{"formula": "lautarite calcium iodate", "xc": "r2SCAN meta-GGA", "hole effective mass along a direction 5° from [101] [m0]": 2.1, "hole mass along the b-axis [m0]": 3.7, "hole effective mass along a direction 8° from [10−1] [m0]": 5.5}
{"formula": "CsRbB2Cl8", "sg": "P-3", "xc": "r²SCAN+rVV10", "mh (∥ ab) [m0]": 6.8, "hole effective mass along c [m0]": 33}
{"formula": "CsLiPuCl6", "sg": "P-31c", "xc": "r²SCAN+rVV10", "mh (∥ ab) [m0]": 5.8}
{"formula": "K2LiCrCl6", "sg": "P-3m1", "xc": "r²SCAN+U+rVV10", "mh (∥ ab) [m0]": 4.0, "hole effective mass along c [m0]": 6.1}
{"formula": "Sr3ZnPdO6", "sg": "R-3c", "xc": "r2SCAN meta-GGA", "mh (∥ ab) [m0]": 4.4, "hole effective mass along c [m0]": 1.3}
{"formula": "CaBiF5", "sg": "C2/c", "xc": "r2SCAN meta-GGA", "hole effective mass at 5 degrees from the direction perpendicular to the bc plane [m0]": 1.2, "m* of holes at 5° from the c-axis [m0]": 1.4, "hole mass along the b-axis [m0]": 1.6}
{"formula": "LiCmW2O8", "sg": "P-1", "xc": "r2SCAN meta-GGA", "hole effective mass along [111] [m0]": 1.3, "hole effective mass along a direction 10° from [10−1] [m0]": 15, "hole effective mass along a direction 10° from [1−11] [m0]": 50}
{"formula": "YCuS2", "sg": "R-3m", "xc": "r²SCAN+rVV10", "mh (∥ ab) [m0]": 0.95, "hole effective mass along c [m0]": 0.51}
{"formula": "CsIF4", "sg": "I4/mcm", "xc": "r2SCAN meta-GGA", "hole effective mass along c [m0]": 28}
{"formula": "LaTbNBr3", "sg": "C2/m", "xc": "r²SCAN+rVV10", "hole mass along the b-axis [m0]": 0.79}
{"formula": "Cs3ZrOF5", "sg": "I4mm", "xc": "r2SCAN meta-GGA", "hole effective mass along c [m0]": 0.66}
{"formula": "BiFeO3", "sg": "R3m", "xc": "r²SCAN+U", "mh (∥ ab) [m0]": 1.3, "hole effective mass along c [m0]": 2.1}
{"formula": "AgNiAlF6", "sg": "P-31c", "xc": "r²SCAN+U", "mh (∥ ab) [m0]": 9.6, "hole effective mass along c [m0]": 4.9}
{"formula": "ZnMnSnO4", "sg": "Imma", "xc": "r²SCAN+U", "hole mass along the b-axis [m0]": 1.5, "hole effective mass along [100] [m0]": 1.7}
{"formula": "KY2CuS4", "sg": "Cmcm", "xc": "r2SCAN meta-GGA", "hole effective mass along [100] [m0]": 0.44, "hole effective mass along c [m0]": 1.5, "hole mass along the b-axis [m0]": 5.8}
{"formula": "SrDy2S4", "sg": "Pnma", "xc": "r2SCAN meta-GGA", "hole effective mass along [100] [m0]": 0.51, "hole effective mass along c [m0]": 1.4, "hole mass along the b-axis [m0]": 2.5}
{"formula": "C12H13Cl3O", "sg": "P2_1", "xc": "r²SCAN+rVV10", "hole effective mass along a direction 7° from [101] [m0]": 24, "hole mass along the b-axis [m0]": 36, "hole effective mass along a direction 12° from [10−1] [m0]": 49}
{"formula": "Na2CaFeO4", "sg": "I-4", "xc": "r²SCAN+U", "mh (∥ ab) [m0]": 15}
{"formula": "CdHf(BO3)2", "sg": "R-3", "xc": "r2SCAN meta-GGA", "mh (∥ ab) [m0]": 1.1, "hole effective mass along c [m0]": 2.2}
{"formula": "AgScNpSe4", "sg": "Imma", "xc": "r²SCAN+rVV10", "hole effective mass along [100] [m0]": 1.4, "hole effective mass along c [m0]": 2.2, "hole mass along the b-axis [m0]": 3.3}
{"formula": "Na2NpSnS4", "sg": "P2/m", "xc": "r2SCAN meta-GGA", "mh at 8° to the (001) plane normal [m0]": 0.37, "hole mass along the b-axis [m0]": 1.8, "hole eff. mass (8° from a) [m0]": 5.5}
{"formula": "lanthanum dititanate", "sg": "P2_1", "xc": "r2SCAN meta-GGA", "hole effective mass along [100] [m0]": 5.1, "hole mass along the b-axis [m0]": 6.8, "effective hole mass along the ab-plane normal [m0]": 8.2}
{"formula": "C10H12N2", "sg": "Cc", "xc": "r²SCAN+rVV10", "hole effective mass along [100] [m0]": 1.9, "hole mass along the b-axis [m0]": 9.5}
{"formula": "Cs4MgCdPb2", "sg": "C2/m", "xc": "r2SCAN meta-GGA", "hole mass along the b-axis [m0]": 1.3, "hole effective mass along a direction 19° from [10−1] [m0]": 2.0, "hole effective mass along a direction 4° from [101] [m0]": 2.9}